DFT results

wurtzite GaN (P63mc), Li on Ga's site next to interstitial Be, charge +1, spin 1/2, about Cs symmetry, nucleus: N with 4 Ga at 1.94 to 1.95 Å, 2.97 Å from the atom with the most spin, mean of 2 alike
functional: r²SCAN on HSE06 geometries
remark: in a test radical the isotropic part was over 25% off the all-electron value
¹⁴N isotropic hyperfine coupling constant: 4.10 MHz
¹⁴N anisotropic hyperfine constant b (A∥ = a + 2b): 3.18 MHz

sinoite (Si$_2$N$_2$O), phosphorus–phosphorus complex (P$_{Si}$–P$_{Si}$), charge +1, spin 1/2, about C1 symmetry, nucleus: N with 1 P at 1.66 Å and 2 Si at 1.74 to 1.75 Å, 1.66 Å from the atom with the most spin
functional: HSE06 hybrid DFT
remark: this charge is never the stable one
¹⁴N isotropic hyperfine coupling constant: 31.2 MHz
¹⁴N anisotropic hyperfine constant b (A∥ = a + 2b): 5.97 MHz
C$_Q$(¹⁴N): -2.80 MHz
EFG asymmetry (V$_{xx}$ − V$_{yy}$)/V$_{zz}$: 0.63
spin density integrated over the atom's Voronoi cell: 0.112 electrons
N$_s$↑ − N$_s$↓ in the atom's PAW sphere: 0.011 electrons

wurtzite AlN, lithium–gallium complex (Li$_{Al}$–Ga$_{Al}$), charge 0, spin 1, about Cs symmetry, nucleus: N with 3 Al at 1.83 to 1.86 Å and 1 Li at 1.90 Å, 3.4 Å from the atom with the most spin, mean of 2 alike
functional: DD-PBE0 on HSE06 geometries
¹⁴N isotropic hyperfine coupling constant: 2.65 MHz
¹⁴N anisotropic hyperfine constant b (A∥ = a + 2b): 1.85 MHz
C$_Q$(¹⁴N): -0.55 MHz
spin density integrated over the atom's Voronoi cell: 0.082 electrons

beta-Si$_3$N$_4$, silicon-site mercury (Hg$_{Si}$), charge -1, spin 1/2, about Cs symmetry, nucleus: N with 2 Si at 1.66 Å and 1 Hg at 2.07 Å, 3.19 Å from the atom with the most spin
functional: PBEsol on HSE06 geometries
¹⁴N isotropic hyperfine coupling constant: 12.1 MHz
¹⁴N anisotropic hyperfine constant b (A∥ = a + 2b): 5.09 MHz
C$_Q$(¹⁴N): -2.22 MHz
spin density integrated over the atom's Voronoi cell: 0.104 electrons